DFT results

formula & symmetry & system & theory & remark & surface formation energy [J/m2] \\
\hline
monoclinic Al$_5$Co$_2$Rh$_2$Ru & No. 8 & (010) face, 4.1 Å thick & HSE06 & doubtful: it includes the strain energy of another functional's geometry & 2.1 \\